Simulation summary

When TiS2 (titanium(IV) sulfide) (space group R3m, rhombohedral) is calculated with HSE06+D3(BJ), the lowest zone-center optical phonon frequency (negative if imaginary) is 158.8 cm^-1.
We ran DFT (PBEsol) on the hafnium niobium vanadium sulfide Hf2NbV5S12 (space group P1, triclinic) and found that its bulk elastic modulus is 61 GPa.
When Pb2CdI6 (space group P-31m) is calculated with rev-vdW-DF2, the calculated Eg^dir is 2.571 eV.
When intermetallic TaZn3 (space group Pm-3m, cubic) is calculated with DFT (PBEsol), the DOS near EF (about ±0.2 eV) is 0.312 states/eV per atom, the average Fermi velocity is 5.976 10⁵ m/s, the unscreened plasma energy averaged over polarisation directions is 4.796 eV and the direction-averaged ρλ is 14.77 10⁻¹⁶ Ω m².
When the indium gallium aluminum phosphide InGa2AlP4 (space group I-4, tetragonal) is calculated with MS-B86bl, the volume per atom is 21.9 A^3/atom.
When Rb2ZrClI4Br (space group I4mm) is calculated with PET-MAD-S 1.6 (machine-learned potential), the volume per atom is 39.9 A^3/atom.
When B3PAsSb (space group P3m1, trigonal) (at 2 GPa) is calculated with PET-MAD-S 1.6 (machine-learned potential), the volume per atom is 14.2 A^3/atom.
When TiCo2P2 (space group P-3m1) is calculated with DFT (r2SCAN), the volume per atom is 12.8 A^3/atom.
We ran DFT (r2SCAN) on Ti3AsN2 (space group P6_3/mmc, hexagonal) and found that its theoretical density is 5.850 g/cm^3, its avg. NN distance rNN is 2.189 Å, its unit-cell edge length a is 3.125 Å, its lattice constant c is 16.55 Å and its mean bond length between the As site and its 12 nearest neighbours is 2.862 Å.
When AlB3N4 (space group P-4m2, tetragonal) (uniaxial [110] strain of +3%) is calculated with GW (G₀W₀@HSE06), the calculated Eg^dir is 5.174 eV.
We ran hybrid DFT (HSE06) on Y10ZnIn (space group I4/mmm) and found that its volume per atom is 31.1 A^3/atom.
When the yttrium cobalt silicide YCoSi (space group P4/nmm, tetragonal) is calculated with HISS (remark: doubtful: it relaxed to a cell whose proportions differ from the given one's by over 8%), the net magnetic moment μ is 0.61 Bohr magnetons per atom.
When the indium aluminum arsenide In3Al2As5 (space group R3m, rhombohedral) (at 3 GPa) is calculated with hybrid DFT (HSE06), the unit-cell edge length a is 4.136 Å, the lattice constant c is 50.82 Å, the theoretical density is 5.115 g/cm^3, the avg. NN distance rNN is 2.505 Å, the shortest center-to-vertex distance in the As coordination polyhedron is 2.419 Å and the maximum first-shell bond length around arsenic is 2.611 Å.
When rhombohedral aluminium carbide (sheared by +1.8% between the [0001] and [11-20] axes) is calculated with PBEsol0, the calculated Eg^dir is 3.567 eV, the elastic strain energy is 1.332 meV/atom and the stress in shear is 2.110 GPa.
When B19 TiPd (space group Pmma) is calculated with HISS, the calculated bandgap is 0.00 eV.
We ran SCAN+rVV10 on the hafnium zirconium titanium nitride Hf2ZrTi3N6 (space group C2/m, monoclinic) and found that its DOS near EF (about ±0.4 eV) is 0.378 states/eV per atom and its ΔE_mix vs. R-3m HfTiN2 and R-3m ZrTiN2 is 0.674 meV/atom.
When the lithium copper aluminum telluride LiCuAl2Te4 (space group I-4, tetragonal) is calculated with DD-RSH-CAM, the calculated bandgap is 2.86 eV.
We ran DFT (PBEsol) on Ga5N4As (space group R3m, rhombohedral) (remark: without LO-TO splitting) and found that its highest-frequency Γ mode without LO–TO splitting is 649 cm^-1.
When the magnesium yttrium zinc germanide MgYZnGe2 (space group P3m1, trigonal) is calculated with MACE-MPA-0 (machine-learned potential), the lowest zone-center optical phonon frequency (negative if imaginary) is 88.48 cm^-1.
We ran DFT (LDA) on LuSi2NbO8 (space group I-4m2) (remark: doubtful) and found that its mh* (harmonic average over directions) is 2.850 mₑ.
We ran MACE-MPA-0 (machine-learned potential) on the barium nickel tin antimonide BaNiSnSb (space group Cmcm, orthorhombic) and found that its volume per atom is 26.5 A^3/atom.
We ran rSCAN on MoP (space group P-6m2) and found that its DOS near EF (about ±0.2 eV) is 0.383 states/eV per atom and its average Fermi velocity is 6.315 10⁵ m/s.
We ran HSE03 on SrPt2GeAl (space group I-4m2, tetragonal) and found that its lowest zone-center optical phonon frequency (negative if imaginary) is 91.36 cm^-1.
We ran DFT (PBEsol) on La2Y2Ge2O (space group I4/mmm, tetragonal) (cell parameters taken from La2Y2Sn2O) (remark: doubtful) and found that its ab-plane electron-phonon resistivity at 300 K is 185.6 uOhm cm, its phonon resistivity ρph parallel to c at T = 300 K is 272.3 uOhm cm, its electron-phonon coupling parameter is 0.870 and its mean free path of electrons at 300 K is 1.303 nm.
We ran DFT (PBEsol) on Sr4Mg2BiAsSb2 (space group Pm, monoclinic) (remark: without LO-TO splitting) and found that its highest-frequency Γ mode without LO–TO splitting is 274 cm^-1.
When the calcium aluminum antimonide CaAl2Sb2 (space group R-3m, rhombohedral) is calculated with DFT (r2SCAN), the volume per atom is 28.6 A^3/atom.
When beta-KrF2 (space group P42/mnm) (at 1.5 GPa) is calculated with DD-PBE0, the calculated Eg^dir is 7.162 eV.
We ran r2SCAN+D3(BJ)-ATM on the scandium indium oxide ScInO3 (space group Pmn2_1, orthorhombic) (remark: doubtful: it includes the strain energy of another functional's geometry) and found that its ΔE_mix vs. Pnma Sc2O3 and Pnma In2O3 is 21.28 meV/atom.
We ran DFT (r2SCAN) on MgCd3S2Te2 (space group Fmm2, orthorhombic) and found that its lowest zone-center optical phonon frequency (negative if imaginary) is 47.09 cm^-1, its one-third of the trace of the high-frequency dielectric tensor is 5.955 and its zero-frequency electronic refractive index (directional average) is 2.440.
We ran rev-vdW-DF2 on intermetallic VWAgPt (space group Pmmm, orthorhombic) and found that its DOS near EF (about ±0.2 eV) is 1.025 states/eV per atom and its average Fermi velocity is 3.267 10⁵ m/s.
When Sb3Al2N5 (space group I-4m2) (on the lattice of In3Al2N5) is calculated with DFT (r2SCAN), the DOS near EF (about ±0.2 eV) is 0.355 states/eV per atom.
We ran r2SCAN+rVV10 on intermetallic Ta2V3Co (space group R-3m, rhombohedral) and found that its DOS near EF (about ±0.2 eV) is 1.131 states/eV per atom.